Computed values

amorphous oxide of In and Zn in the atomic ratio 1:2, O atom (bonded to 2 In and 2 Zn at 2.02 to 2.46 Å), quenched, defect-free, sample ID 5
functional: r2SCAN meta-GGA
remark: such values missed their lab check; a learned potential made the glass
¹⁷O quadrupolar coupling constant C_Q: -2.30 MHz
quadrupolar asymmetry: 0.38

InGaZnO4 (amorphous), O atom (bonded to 1 In and 2 Ga; 3.03 Å from the defect) at an O vacancy with one H 3.5 Å away (charge -1; as H on metal; the missing O was bonded to 3 In and 1 Ga; the metals nearest to the vacant site are In at 1.6 Å, In at 1.8 Å, In at 2.2 Å, Zn at 3.5 Å and Ga at 3.6 Å)
functional: r2SCAN meta-GGA
remark: such values missed their lab check; a learned potential made the glass; metals trap two of the electrons, and in HSE06 such forms are almost never as stable as charge +1
¹⁷O quadrupolar coupling constant C_Q: 6.15 MHz
quadrupolar asymmetry: 0.34

a-InGaZnO (In:Ga:Zn = 2:3:1), O atom (bonded to 1 In and 3 Ga at 1.92 to 2.43 Å), quenched, defect-free, sample ID 6
functional: r2SCAN meta-GGA
remark: such values missed their lab check; a learned potential made the glass
¹⁷O quadrupolar coupling constant C_Q: 2.68 MHz
quadrupolar asymmetry: 0.38

amorphous oxide of In and Ga in the atomic ratio 1:2, O atom (bonded to 3 Ga at 1.84 to 1.91 Å), quenched, defect-free, sample ID 8
functional: r2SCAN meta-GGA
remark: such values missed their lab check; a learned potential made the glass
¹⁷O quadrupolar coupling constant C_Q: 5.83 MHz
quadrupolar asymmetry: 0.28

a-InGaZnO (In:Ga:Zn = 10:1:1), O atom (bonded to 3 In and 1 Zn; 3.49 Å from the defect) at interstitial H (charge +1; as a hydroxyl; nearest metals Zn at 2.5 Å, In at 2.8 Å, In at 2.9 Å, In at 2.9 Å and In at 3.0 Å)
functional: LAK on r²SCAN geometries
remark: such values missed their lab check; a learned potential made the glass
¹⁷O quadrupolar coupling constant C_Q: 3.14 MHz

a-InGaZnO (In:Ga:Zn = 4:2:3), O atom (bonded to 2 In, 1 Ga and 1 Zn; to 1 In, 1 Ga and 1 Zn without the defect; 3.39 Å from the defect) at an O vacancy (charge 0; the missing O was bonded to 1 In, 1 Ga and 1 Zn; nearest metals Ga at 1.7 Å, Zn at 1.9 Å, In at 2.4 Å, Zn at 3.0 Å and Zn at 3.5 Å)
functional: r2SCAN meta-GGA
remark: such values missed their lab check; a learned potential made the glass
¹⁷O quadrupolar coupling constant C_Q: -2.38 MHz
quadrupolar asymmetry: 0.72

amorphous Ga-Zn oxide (Ga:Zn = 2:1), O atom (bonded to 1 Ga and 2 Zn; 2.53 Å from the defect) at an O vacancy with one H 2.5 Å away (charge -1; as H on metal; the missing O was bonded to 2 Ga and 2 Zn; the metals nearest to the vacant site are Zn at 1.6 Å, Ga at 2.1 Å, Ga at 2.2 Å, Zn at 2.4 Å and Ga at 3.6 Å)
functional: HSE06 on r²SCAN geometries
remark: such values missed their lab check; a learned potential made the glass; metals trap two of the electrons
¹⁷O quadrupolar coupling constant C_Q: 5.39 MHz

a-InGaZnO (In:Ga:Zn = 1:2:1), O atom (bonded to 1 In, 2 Ga and 1 Zn; 2.51 Å from the defect) at interstitial H (charge -1; as H on metal; nearest metals Ga at 1.6 Å, In at 2.1 Å, Zn at 2.9 Å, Zn at 3.4 Å and Zn at 3.4 Å)
functional: r2SCAN meta-GGA
remark: such values missed their lab check; a learned potential made the glass; usually not the lowest form at this charge; includes a lasting rearrangement of the glass
¹⁷O quadrupolar coupling constant C_Q: -1.50 MHz
quadrupolar asymmetry: 0.88

amorphous In-Ga oxide (In:Ga = 1:1), O atom (bonded to 2 In and 1 Ga; to 2 In and 2 Ga without the defect; 1.68 Å from the defect) at interstitial H (charge +1; as a hydroxyl; nearest metals Ga at 2.5 Å, In at 2.7 Å, In at 2.7 Å, Ga at 2.8 Å and In at 3.1 Å)
functional: HSE06 on r²SCAN geometries
remark: such values missed their lab check; a learned potential made the glass
¹⁷O quadrupolar coupling constant C_Q: 3.28 MHz

amorphous In-Ga-Zn oxide (In:Ga:Zn = 1:4:1), O atom (bonded to 1 In, 1 Ga and 1 Zn at 1.83 to 2.09 Å), defect-free, quenched sample 5
functional: r2SCAN meta-GGA
remark: such values missed their lab check; a learned potential made the glass
¹⁷O quadrupolar coupling constant C_Q: 5.19 MHz
quadrupolar asymmetry: 0.28

a-InGaZnO (In:Ga:Zn = 4:1:1), O atom (bonded to 3 In and 1 Zn; 3.66 Å from the defect) at an O vacancy (charge 0; the missing O was bonded to 4 In; nearest metals In at 1.8 Å, In at 2.1 Å, In at 2.2 Å, In at 2.8 Å and In at 3.5 Å)
functional: LAK on r²SCAN geometries
remark: such values missed their lab check; a learned potential made the glass; includes a lasting rearrangement of the glass
¹⁷O quadrupolar coupling constant C_Q: -3.35 MHz

amorphous Ga2O3, O atom (neighbours Ga at 1.89 Å (which has 4 O), Ga at 1.93 Å (4 O), Ga at 1.98 Å (4 O); 2.02 Å from the defect) at an O vacancy (charge +2; the missing O was bonded to 3 Ga; nearest metals Ga at 2.3 Å, Ga at 2.3 Å, Ga at 2.5 Å, Ga at 3.1 Å and Ga at 3.1 Å)
functional: LAK on r²SCAN geometries
remark: such values missed their lab check; a learned potential made the glass
¹⁷O quadrupolar coupling constant C_Q: 4.84 MHz
quadrupolar asymmetry: 0.61